crystal; space group; case; method; remark; result
Rh₂ScSi; I4/mmm; -; r2SCAN+SOC; -; "density of states within about 0.2 eV of the Fermi level 0.277 states/eV per atom; mean Fermi velocity 6.592 10⁵ m/s"
Ag₅Pt; P4/mmm; (110)-oriented surface, 8.0 Å thin film; PBEsol; -; work function 4.60 eV
As₂Cs₂Ga₂O; C2/m; (110)-oriented surface, 11.4 Å thin film; r²SCAN; -; ionization potential 3.08 eV
CdO₄SnZn₂; Pm; neutral Cd antisite on the Zn site (site 2 of 2), 32-atom supercell, elemental reference states; r2SCAN+D3(BJ)-ATM; doubtful: a label or description may not fit the structure that was computed; defect formation energy 0.98 eV
Mo₂TaTi₂; R3̄m; -; SCAN+rVV10; -; energy of formation -0.16 eV per atom
CoPd₃V₁₂; Fm3̄; -; PBEsol; -; volume 13.1 Å³ per atom
C₅Hf₄Ti₄; R3m; Cl substituting for C (site 3 of 3), 1 out of 10; r2SCAN+SOC; -; density of states within about 0.4 eV of the Fermi level 0.413 states/eV per atom
CoGaGe; -; (110) surface slab, approximately 10 Å thick, indexed in the ordered unit cell, with Ni on the outermost Co sites; PBEsol; -; work function 4.73 eV
Ba₃FeNb₂O₉; P3̄m1; Hf substituting for Nb, 1 out of 6; r2SCAN+rVV10; doubtful: it includes the strain energy of another functional's geometry; substitution energy -2.17 eV
AlGeSc; C2/m; (100)-oriented surface, 16.4 Å thin film; HSE06; doubtful: it includes the strain energy of another functional's geometry; surface energy 1.02 J/m²
BaCuPdSb₂; P4/nmm; -; PET-MAD-S 1.6 (machine-learned potential); -; energy of formation -0.72 eV per atom
V4Mo; R-3m; (0001) surface, 17.4 Å film; r²SCAN; -; work function 3.83 eV
Ag₂BaGaSn; P4/nmm; (100)-oriented surface, 9.5 Å thin film; CHGNet 0.3.0 (machine-learned potential); -; surface energy 0.28 J/m²
α-HgS; -; Pb substituting for Hg, 1 out of 12; rVV10; -; substitution energy -0.52 eV
Al₃Mn₂Ni; P4/mmm; (110)-oriented surface, 3.9 Å thin film; PBEsol; -; work function 4.60 eV
MoPt₂Si₃; Pmc2₁; Ni substituting for Pt (10-fold site), 1 out of 8; r2SCAN+rVV10; -; substitution energy 0.58 eV